Fr2S2 (space group Immm)
functional: r2SCAN+rVV10
remark: without LO-TO splitting
top zone-centre optical mode: 482 cm^-1